InAs [F-43m], slip by 1/2[1-10] on (110)
functional: r2SCAN
remark: not checked against measurements
unstable stacking energy, atoms relaxed only perpendicular to the fault plane: 1104 mJ/m²
u_max/u_slip on the γ-line, with relaxation only perpendicular to the slip plane: 0.5
maximum restoring stress, relaxation along the plane normal only: 8.50 GPa

cubic metallic rhodium [Fm-3m, cubic], slip by 1/2[1-10] on (111)
functional: LDA on r²SCAN geometries
remark: not checked against measurements
unstable stacking energy, atoms relaxed laterally as well as along the fault normal: 547 mJ/m²

cubic molybdenum [Im-3m, cubic], slip by [001] on (100)
functional: LDA on r²SCAN geometries
remark: not checked against measurements
unstable stacking energy, atoms relaxed only perpendicular to the fault plane: 2956 mJ/m²

orthorhombic platinum silicide [Pnma, orthorhombic], slip by [001] on (010), cut between planes with d = 1.80 Å, axes chosen so that c > a > b
functional: PBEsol on r²SCAN geometries
remark: not checked against measurements
unstable stacking energy, atoms relaxed only perpendicular to the fault plane: 1631 mJ/m²

NbP [I41md], slip by [010] on (001), between atomic planes 1.91 Å apart
functional: r2SCAN
remark: not checked against measurements
unstable stacking energy, atoms relaxed only perpendicular to the fault plane: 2255 mJ/m²
u_max/u_slip on the γ-line, with relaxation only perpendicular to the slip plane: 0.5
maximum restoring stress, relaxation along the plane normal only: 22.02 GPa

TaAl3 [I4/mmm], slip by [010] on (001), between atomic planes 2.13 Å apart
functional: PBEsol on r²SCAN geometries
remark: not checked against measurements
unstable stacking energy, atoms relaxed only perpendicular to the fault plane: 2494 mJ/m²

InSb [F-43m], slip by 1/2[1-10] on (111), in the shuffle set, under 3% tensile strain along the plane's normal, counting the work against that constant stress
functional: PBEsol on r²SCAN geometries
remark: not checked against measurements
unstable stacking energy, atoms relaxed only perpendicular to the fault plane: 632 mJ/m²

Al [Fm-3m], slip by 1/6[11-2] on (111)
functional: PBEsol on r²SCAN geometries
remark: not checked against measurements
unstable stacking energy, atoms relaxed only perpendicular to the fault plane: 170 mJ/m²
GSFE at full slip (normal relaxation only): 126 mJ/m²

hexagonal indium(III) phosphide [P6_3mc, hexagonal], slip by 1/3[1-100] on (0001), glide-set plane
functional: HSE06 on r²SCAN geometries
remark: not checked against measurements
unstable stacking energy, atoms relaxed only perpendicular to the fault plane: 1109 mJ/m²
GSFE at full slip (normal relaxation only): -6.3 mJ/m²

hexagonal rhenium [P6_3/mmc, hexagonal], slip by 1/3[-12-10] on (10-10), normal strain of +3% across the plane (positive = tensile), σ⊥ held at the resulting value and its work included
functional: RPBE on r²SCAN geometries
remark: not checked against measurements
unstable stacking energy, atoms relaxed only perpendicular to the fault plane: 607 mJ/m²

hexagonal zirconium diboride [P6/mmm, hexagonal], slip by 1/3[2-1-10] on (01-11), interlayer distance across the slip plane: 1.45 Å
functional: LDA on r²SCAN geometries
remark: not checked against measurements
unstable stacking energy, atoms relaxed only perpendicular to the fault plane: 4441 mJ/m²

tetragonal stannic oxide [P4_2/mnm, tetragonal], slip by [10-1] on (101), interlayer distance across the slip plane: 1.03 Å
functional: r2SCAN
remark: not checked against measurements
unstable stacking energy, atoms relaxed only perpendicular to the fault plane: 3390 mJ/m²
u_max/u_slip on the γ-line, with relaxation only perpendicular to the slip plane: 0.31
maximum restoring stress, relaxation along the plane normal only: 33.50 GPa

cubic nickel monoaluminide [Pm-3m, cubic], slip by [001] on (110)
functional: r2SCAN
remark: not checked against measurements
unstable stacking energy, atoms relaxed only perpendicular to the fault plane: 1449 mJ/m²
u_max/u_slip on the γ-line, with relaxation only perpendicular to the slip plane: 0.5
maximum restoring stress, relaxation along the plane normal only: 16.67 GPa

hexagonal hafnium [P6_3/mmc, hexagonal], slip by 1/3[-12-10] on (10-11)
functional: r2SCAN
remark: not checked against measurements; this method probably overstates the magnetism
unstable stacking energy, atoms relaxed laterally as well as along the fault normal: 900 mJ/m²
u_max/u_slip on the γ-line, relaxed both normal to the plane and sideways: 0.5

cubic Cu3Au [Pm-3m, cubic], slip by 1/6[11-2] on (111), interplanar spacing at the slip plane 2.22 Å, 3% tensile strain normal to the slip plane, work against the constant normal stress included
functional: LDA on r²SCAN geometries
remark: not checked against measurements
unstable stacking energy, atoms relaxed only perpendicular to the fault plane: 177 mJ/m²
GSFE at full slip (normal relaxation only): 160 mJ/m²

cubic tantalum metal [Im-3m, cubic], slip by 1/2[1-11] on (110), in-plane biaxial strain of −2% (negative = compressive)
functional: r2SCAN
remark: not checked against measurements
unstable stacking energy, atoms relaxed only perpendicular to the fault plane: 742 mJ/m²
u_max/u_slip on the γ-line, with relaxation only perpendicular to the slip plane: 0.5
maximum restoring stress, relaxation along the plane normal only: 8.44 GPa

cubic titanium monocarbide [Fm-3m, cubic], slip by 1/2[110] on (001)
functional: r2SCAN
remark: not checked against measurements
unstable stacking energy, atoms relaxed only perpendicular to the fault plane: 3177 mJ/m²
u_max/u_slip on the γ-line, with relaxation only perpendicular to the slip plane: 0.5
maximum restoring stress, relaxation along the plane normal only: 31.22 GPa

cubic zinc telluride [F-43m, cubic], slip by 1/2[1-10] on (111), shuffle set, p = 10×10²⁰ cm⁻³
functional: PBEsol on r²SCAN geometries
remark: not checked against measurements
unstable stacking energy, atoms relaxed only perpendicular to the fault plane: 691 mJ/m²

ZnO [P63mc], slip by 1/3[2-1-10] on (0001), in the shuffle set
functional: PBEsol on r²SCAN geometries
remark: not checked against measurements
unstable stacking energy, atoms relaxed only perpendicular to the fault plane: 1079 mJ/m²

TaC [Fm-3m], slip by 1/2[1-10] on (110)
functional: PBEsol on r²SCAN geometries
remark: not checked against measurements
unstable stacking energy, atoms relaxed only perpendicular to the fault plane: 1799 mJ/m²

hexagonal aluminum nitride [P6_3mc, hexagonal], slip by 1/3[1-100] on (0001), glide-set plane
functional: HSE06 on r²SCAN geometries
remark: not checked against measurements
unstable stacking energy, atoms relaxed only perpendicular to the fault plane: 2501 mJ/m²
GSFE at full slip (normal relaxation only): 228 mJ/m²

FeAl [Pm-3m], slip by [001] on (110)
functional: r2SCAN
remark: not checked against measurements; the true top may lie between two points
unstable stacking energy, atoms relaxed laterally as well as along the fault normal: 780 mJ/m²
u_max/u_slip on the γ-line, relaxed both normal to the plane and sideways: 0.76

cubic gallium(III) phosphide [F-43m, cubic], slip by 1/6[11-2] on (111), glide-set plane
functional: PBEsol on r²SCAN geometries
remark: not checked against measurements
unstable stacking energy, atoms relaxed only perpendicular to the fault plane: 1412 mJ/m²
GSFE at full slip (normal relaxation only): 37.8 mJ/m²

Cu3Ge [Pmmn], slip by [010] on (001), between atomic planes 1.48 Å apart, axes b < c < a
functional: LDA on r²SCAN geometries
remark: not checked against measurements
unstable stacking energy, atoms relaxed only perpendicular to the fault plane: 1388 mJ/m²